DFT results

Within r2SCAN, ordered Ga₀.₅Al₀.₅P₀.₂₅Sb₀.₅As₀.₂₅ [C2, no. 5] is found to have a formation enthalpy of -0.39 eV atom⁻¹.
Within rVV10, Hg₇S₃Te₄ [Imm2, no. 44] (remark: doubtful: it includes the strain energy of another functional's geometry) is found to have a formation enthalpy of -0.07 eV atom⁻¹.
Within SevenNet-0 (machine-learned potential), KTlCu₄Nb₂S₈ [Pm, no. 6] is found to have a formation enthalpy of -0.74 eV atom⁻¹.
Within MACE-MPA-0 (machine-learned potential), Pb2HgO2Cl2 [C2/m] is found to have a formation enthalpy of -1.12 eV atom⁻¹.
Within HSE06, HfOs₄Pt [F-43m, no. 216] is found to have a formation enthalpy of 0.19 eV atom⁻¹.
Experiment gives MgSeO4 (phase not stated) a formation enthalpy of -968.51 kJ/mol (298 K). MgSeO4 [I-4] was studied in MACE-MPA-0+D3(BJ) (machine-learned potential), where its formation enthalpy equals -1.55 eV atom⁻¹.
Within HSE06, ZrNb [Fd-3m, no. 227] is found to have a formation enthalpy of 0.17 eV atom⁻¹.
Within PET-OMat-S+D3(BJ) (machine-learned potential), ordered GaTeBr₀.₅I₀.₅ [Cm, no. 8] is found to have a formation enthalpy of -0.58 eV atom⁻¹.
post-perovskite CaPtO₃ was studied in r²SCAN+D3(BJ)-ATM, where its formation enthalpy equals -1.83 eV atom⁻¹.
Pb₃In₂O₅Se [P4/mmm, no. 123] was studied in HSE06, where its formation enthalpy equals -1.03 eV atom⁻¹.
Within HSE06, Zr₈Pt₂AgAu [I4/mmm, no. 139] is found to have a formation enthalpy of -0.55 eV atom⁻¹.
Within r2SCAN, ordered CdSe₀.₄Te₀.₆ [I-4m2, no. 119] is found to have a formation enthalpy of -0.63 eV atom⁻¹.
Within GAM, LiAgIn₂S₄ [I-4, no. 82] is found to have a formation enthalpy of -0.60 eV atom⁻¹.
BaBeSnO4 [Cm] was studied in PBEsol, where its formation enthalpy equals -2.28 eV atom⁻¹.
Within optB86b-vdW, ordered ScSb₀.₅P₀.₅ [P6₃/mmc, no. 194] is found to have a formation enthalpy of -1.27 eV atom⁻¹.
TiPd₆In [P4/mmm, no. 123] was studied in r2SCAN, where its formation enthalpy equals -0.61 eV atom⁻¹.
Pd₅Sn [C2/m, no. 12] was studied in PET-MAD-S 1.6 (machine-learned potential), where its formation enthalpy equals -0.36 eV atom⁻¹.
Within LDA, FeAsF6 [R-3] (remark: not the ground state; doubtful: it includes the strain energy of another functional's geometry) is found to have a formation enthalpy of -2.17 eV atom⁻¹.
Mg₃Cd₂HgSe₆ [P3m1, no. 156] was studied in r2SCAN, where its formation enthalpy equals -1.02 eV atom⁻¹.
Ga₂Al₃P₂N₃ [R3m, no. 160] was studied in r²SCAN+SOC (remark: doubtful: it includes the strain energy of another functional's geometry), where its formation enthalpy equals -0.64 eV atom⁻¹.
Within optB88-vdW, ScAgSi [P-6m2] is found to have a formation enthalpy of -0.42 eV atom⁻¹.
LiBaAgVSe4 [I-4] was studied in HSE06, where its formation enthalpy equals -1.18 eV atom⁻¹.
Within rev-vdW-DF2, TaV₅Pd₄ [Cmmm, no. 65] (remark: doubtful: it includes the strain energy of another functional's geometry) is found to have a formation enthalpy of -0.18 eV atom⁻¹.
Hf₂RhZn [Fm-3m, no. 225] was studied in r2SCAN, where its formation enthalpy equals -0.48 eV atom⁻¹.